Computed values

Task: estimate the PBEsol result for a (11-20)-oriented SrPtZn surface (space group P63/mmc) (6.5 Å film) (remark: doubtful).
Answer: electronic DOS in a window of about ±0.2 eV centered on the Fermi energy 0.424 states/eV per atom

Q: What does MACE-MPA-0 (machine-learned potential) give for AgCrTe2 (space group R-3m)?
A: The G_H is 13.36 GPa, the polycrystalline Young's modulus (Hill) is 36.24 GPa, the elastic modulus C11 is 51.12 GPa, the elastic modulus C12 is 19.17 GPa, the elastic modulus C13 is 37.04 GPa and the elastic modulus C33 is 154.8 GPa.

Q: What does MACE-MPA-0 (machine-learned potential) give for a neutral P-on-As antisite (next to 5 Al and 1 Ga) in GaAl6P3As4 (space group P-1) (28-atom cell, from the pure elements)?
A: The E_f is -0.20 eV.

Q: What does HSE06 give for Sc2As (space group P-62m)?
A: The electronic DOS in a window of about ±0.2 eV centered on the Fermi energy is 0.655 states/eV per atom.

Q: What does GAM give for a zirconium dopant on a hafnium site in ScHfTe4 (space group P2/m) (1 in 4) (remark: doubtful: it includes the strain energy of another functional's geometry)?
A: The ΔE_sub is -0.25 eV.

Q: What does r²SCAN give for a neutral lanthanum-site vacancy (next to 2 As and 4 Se) in La2AsSe (space group P4/mmm) (32-atom cell)?
A: The average nearest-neighbor outward relaxation at the defect site is 0.051 Å and the maximum atomic displacement in the host lattice is 0.094 Å.

Q: What does MACE-MPA-0 (machine-learned potential) give for CaYLuO4 (space group Cmc21)?
A: The G_H is 48.20 GPa, the polycrystalline Young's modulus (Hill) is 127.9 GPa, the maximum phonon frequency at Γ (simulation cell) is 594.6 cm-1, the mixing enthalpy with respect to Cmcm CaLu2O4 and Cmcm CaY2O4 is 1.343 meV atom⁻¹, the polycrystalline Poisson's ratio ν (Hill average) is 0.327 and the longitudinal wave speed c_L in a polycrystal is 5.473 km s⁻¹.

Task: estimate the r2SCAN+D3(BJ) result for neutral sulfur on the selenium site (site 4 of 7) in Ti2Pt2SSe7 (space group P3m1) (36-atom cell).
Answer: electronic DOS in a window of about ±0.4 eV centered on the Fermi energy 0.301 states/eV per atom

Q: What does WC give for a (101)-oriented CaRhSb2 surface (space group P4/nmm) (7.9 Å film)?
A: The work function is 4.25 eV.

Q: What does PBEsol give for the (110) surface of TaMn4Al3 (space group P4/mmm) (8.5 Å film)?
A: The work function is 4.75 eV.

Q: What does HSE06 give for a (110)-oriented In2GeTe surface (space group I-42d) (4.5 Å film)?
A: The calculated energy gap is 1.78 eV.

Q: What does GAM give for a neutral arsenic-site vacancy (site 4 of 5) in Ga5AlPAs5 (space group Cm) (36-atom cell)?
A: The calculated largest energy gap near the Fermi level is 0.535 eV and the calculated energy gap between occupied and unoccupied states is 0.000 eV.

Task: estimate the MACE-MPA-0 (machine-learned potential) result for a bismuth dopant on a zinc site (site 1 of 2) in Zn3Ta2O8 (space group C2/c) (1 in 6).
Answer: ΔE_sub 2.18 eV

Task: estimate the r2SCAN+D3(BJ)-ATM result for the (11-20) surface of Ti4GaC2S (space group P-6m2) (4.7 Å film).
Answer: calculated energy gap 0.00 eV

Task: estimate the EV93 result for a (101)-oriented Ta5RhPt4 surface (space group P4/mmm) (5.5 Å film).
Answer: work function 4.07 eV

Task: estimate the HSE06 result for a gold dopant on a mercury site in wurtz-stannite Cu2HgSiS4 (1 in 4) (remark: doubtful: the k-mesh, or the interpolation on it, may be too coarse).
Answer: calculated largest energy gap near the Fermi level 1.654 eV

Q: What does r²SCAN give for Sn substituting for Bi in SrCuBi (space group P-6m2) (1 in 8) (remark: doubtful)?
A: The electronic DOS in a window of about ±0.4 eV centered on the Fermi energy is 0.247 states/eV per atom.

Q: What does r²SCAN give for a nitrogen dopant on an arsenic site in NiAs-type AlAs (space group P63/mmc) (1 in 24) (remark: doubtful)?
A: The ΔE_sub is -0.07 eV.

Task: estimate the LDA result for InSnSb (space group P3m1).
Answer: electronic DOS in a window of about ±0.2 eV centered on the Fermi energy 0.394 states/eV per atom and mean magnitude of the group velocity on the Fermi surface 8.526 10⁵ m/s

Q: What does HSE12s give for a nanosheet of VPtSSe3 (space group Cm) (1 layer)?
A: The largest atomic spin magnetic moment is 1.362 μB.

Task: estimate the rVV10 result for a nanosheet of α-ZrI2 (2 layers).
Answer: CBM depth below vacuum 3.88 eV

Task: estimate the r²SCAN result for a (11-20)-oriented YAgSe2 surface (space group P-3m1) (12.1 Å film).
Answer: CBM depth below vacuum 3.65 eV

Task: estimate the PBEsol result for a vanadium dopant on a chromium site in Y2CrFe (space group R3m) (1 in 7).
Answer: electronic DOS in a window of about ±0.4 eV centered on the Fermi energy 1.189 states/eV per atom

Q: What does vdW-DF-cx give for Na3Sr3La3O2F16 (space group P1) (middle pair) (remark: doubtful: it includes the strain energy of another functional's geometry)?
A: The pair interaction energy E_int (negative values indicate attraction) is -0.011 eV.

Task: estimate the r²SCAN result for Co5GaB2 (space group Immm) (remark: doubtful: it relaxed to a cell whose proportions differ from the given one's by over 8%).
Answer: B_0 207 GPa

Q: What does r2SCAN+D3(BJ) give for a sulfur dopant on an iodine site (next to 2 In, 1 Na and 3 Rb) in Rb2NaInI4 (space group P2/m) (1 in 16)?
A: The net magnetic moment of the simulation cell (spin only) is 1 μB and the largest atomic spin magnetic moment is 0.207 μB.

Q: What does r2SCAN+D3(BJ)-ATM give for BaRh6Ge4 (space group P-6m2)?
A: The electronic DOS in a window of about ±0.4 eV centered on the Fermi energy is 0.394 states/eV per atom.

Q: What does HSE06 give for the (001) surface of Ca2Ni (space group Cmcm) (9.9 Å film)?
A: The calculated energy gap is 0.00 eV.

Q: What does r²SCAN give for GaFeN2 (space group P-4m2)?
A: The crystallographic density D_x is 6.018 g/cm^3, the average nearest-neighbor distance is 1.882 Å, the mean Ga–neighbor distance (4 nearest neighbors) is 1.947 Å and the mean Fe–neighbor distance (4 nearest neighbors) is 1.861 Å.

Task: estimate the PET-OMAD-S (machine-learned potential) result for a (100)-oriented Sr2Pd2Ga surface (space group Fdd2) (7.6 Å film).
Answer: surface energy σ 0.82 J/m^2

Q: What does r²SCAN give for neutral niobium on the hafnium site (site 3 of 3) in Hf3Nb3TiC7 (space group Cm) (42-atom cell, from the pure elements)?
A: The E_f is 0.86 eV.

Q: What does r²SCAN give for a gallium dopant on a zirconium site in BaZrO3 (space group I4/mcm) (1 in 6)?
A: The largest atomic spin magnetic moment is 0.105 μB.